Within r²SCAN, Hf3Zr3MnBi2 (space group P-62m) is found to have a Bi 6s orbital occupancy per atom of 1.6, a mean energy of the filled bismuth 6s states measured from the Fermi level of -11.96 eV, a Bi 6p orbital occupancy per atom of 3.6 and a mean energy of the filled bismuth 6p states measured from the Fermi level of -3.73 eV. FeTe₃O₇Br (space group P2₁/c) was studied in r2SCAN+U, where its maximum spin moment within an atomic sphere equals 3.84 Bohr magnetons and its energy change from the most favourable altermagnetic order to the most favourable competing order equals -15 meV per magnetic atom. Within r²SCAN, SrCaLa2Ir (space group P4/mmm) is found to have a Sr 4d contribution to N(EF) in states per eV per Sr atom of 0.64, a Ca 3d contribution to N(EF) in states per eV per Ca atom of 0.28, a La 5d contribution to N(EF) in states per eV per La atom of 0.72, a La 4f contribution to N(EF) in states per eV per La atom of 0.066 and an Ir 5d contribution to N(EF) in states per eV per Ir atom of 0.14. Within r²SCAN, the Ca-Ni-Al compound CaNiAl₅ (space group P4/mmm) is found to have a spectral position of the reflectivity minimum of 460 nm and a reflectivity at the dip of 55 %. URh₃B (uranium rhodium boride) (space group Pm3̄m) was studied in r²SCAN, where its ε2 at 0.5 eV excluding the intraband (Drude) term equals 27, its ε2 at 0.75 eV excluding the intraband (Drude) term equals 13, its ε2 at 1 eV excluding the intraband (Drude) term equals 14, its ε2 at 1.25 eV excluding the intraband (Drude) term equals 19, its ε2 at 1.5 eV excluding the intraband (Drude) term equals 28 and its ε2 at 2 eV excluding the intraband (Drude) term equals 22. Within r²SCAN, SrAg2SiSeS3 (space group P1) is found to have a modulus of elasticity in shear of 18.1 GPa, a Young modulus of 48.1 GPa, a Poisson's ratio of 0.33, a ρ of 4.61 g cm⁻³, an inverse volume compressibility of 44.7 GPa and an elastic anisotropy index Aᵁ of 0.55. Sc₂HfGe₂ (scandium hafnium germanide) (space group P4/mbm) was studied in r²SCAN, where its optical reflectivity R at 450 nm equals 41 %, its optical reflectivity R at 550 nm equals 45 %, its optical reflectivity R at 633 nm equals 44 % and its optical reflectivity R at 650 nm equals 42 %. Zr₂FeSb (zirconium iron antimonide) (space group P2₁/m) was studied in r²SCAN, where its Sb 5p orbital occupancy per atom equals 3.7 and its mean energy of the filled antimony 5p states measured from the Fermi level equals -3.69 eV. Tl₃USn₂Se₆ (thallium uranium tin selenide) (space group C2/m) was studied in r2SCAN+rVV10, where its U–Se nearest-neighbor distance equals 2.76 Å, its Sn–Se nearest-neighbor distance equals 2.97 Å and its Tl–Se nearest-neighbor distance equals 3.23 Å. Within r2SCAN+U+rVV10, Cs2SrMnBr6 (space group P-3m1) is found to have a mean Bader charge on cesium atoms of 0.87 e, a mean Bader charge on strontium atoms of 1.55 e, a mean Bader charge on manganese atoms of 1.33 e and a mean Bader charge on bromine atoms of -0.77 e. K4Os2OCl10 (space group I4/mmm) was studied in r2SCAN+rVV10, where its binding energy per atom relative to free atoms (SOC included) equals 3.67 eV/atom. Within r²SCAN, Y₃PtAl₃Ge₂ (yttrium platinum aluminum germanide) (space group P6̄2m) is found to have an ε2 at 3 eV excluding the intraband (Drude) term of 18 and an ε2 at 5 eV excluding the intraband (Drude) term of 9.2. Within r²SCAN, NbLa₃O₄S₃ (space group Pna2₁) is found to have a ⟨V_Bader⟩(La) of 18.9 Å^3, a ⟨V_Bader⟩(Nb) of 10.6 Å^3, a ⟨V_Bader⟩(O) of 13.4 Å^3 and a ⟨V_Bader⟩(S) of 26.4 Å^3. Within r²SCAN, the Nb-Ru-Pt compound Nb₂Ru₃Pt₃ (space group Pmmm) is found to have an ε2 at 0.5 eV excluding the intraband (Drude) term of 44, an ε2 at 0.75 eV excluding the intraband (Drude) term of 37, an ε2 at 1 eV excluding the intraband (Drude) term of 37, an ε2 at 1.25 eV excluding the intraband (Drude) term of 35, an ε2 at 1.5 eV excluding the intraband (Drude) term of 43 and an ε2 at 2 eV excluding the intraband (Drude) term of 47. InVO4 (space group I41/amd) was studied in r2SCAN shifted to the HSE06 gap, where its energy at which direct absorption first reaches 1 per micrometre equals 4.35 eV, its calculated excess of the optical onset over the energy gap equals 0.19 eV, its energy at which direct absorption first reaches 10 per micrometre equals 4.69 eV, its optical absorption coefficient for vertical transitions at a wavelength of 589 nm equals 0.00 per μm and its maximum theoretical PV efficiency for a 0.5-micrometer-thick absorber (direct absorption only) equals 0.0 %. La₂ScCrSe₆ (lanthanum scandium chromium selenide) (space group P2₁/c) was studied in r²SCAN, where its second-order elastic constant C44 equals 43.6 GPa, its second-order elastic constant C55 equals 28.0 GPa, its second-order elastic constant C66 equals 40.7 GPa, its second-order elastic constant C15 equals 0.5 GPa, its second-order elastic constant C25 equals 0.0 GPa and its second-order elastic constant C35 equals -0.7 GPa.